First-principles data

Within PBEsol, WAs in P6<sub>3</sub>mc is found to have a N(E) within ~0.2 eV of E<sub>F</sub> of 0.987 states/eV per atom. Within LDA, MoTi<sub>4</sub>N<sub>5</sub> in P-6m2 (using the W<sub>4</sub>MoN<sub>5</sub> cell parameters) is found to have a N(E) within ~0.2 eV of E<sub>F</sub> of 0.782 states/eV per atom. Within LDA, AlInNSb in P3m1 is found to have a N(E) within ~0.2 eV of E<sub>F</sub> of 0.229 states/eV per atom. PbHf3C3Sn in P3m1 (at 6 GPa) was studied in r2SCAN, where its N(E) within ~0.2 eV of E<sub>F</sub> equals 0.195 states/eV per atom. InMn<sub>3</sub>Ti<sub>3</sub>P in Amm2 (using the Ti<sub>3</sub>Mn<sub>3</sub>InAs cell parameters) was studied in r2SCAN (remark: doubtful), where its N(E) within ~0.2 eV of E<sub>F</sub> equals 0.636 states/eV per atom, its spin polarization near the Fermi level equals -1.99 % and its largest atomic spin magnetic moment equals 3.230 μB. Nb<sub>2</sub>TaN<sub>3</sub> in P-6m2 (-1% uniaxial deformation along [11-20]) was studied in PBEsol, where its N(E) within ~0.2 eV of E<sub>F</sub> equals 0.088 states/eV per atom, its strain energy E<sub>s</sub> equals 1.847 meV per atom and its uniaxial normal stress (compression negative) equals -5.550 GPa. Within PW91, Ti2ZrMoSi4 in Pm is found to have a N(E) within ~0.2 eV of E<sub>F</sub> of 0.569 states/eV per atom. Within AM05, Ta in Im-3m is found to have a N(E) within ~0.2 eV of E<sub>F</sub> of 1.344 states/eV per atom and an average v<sub>F</sub> of 5.896 10⁵ m/s.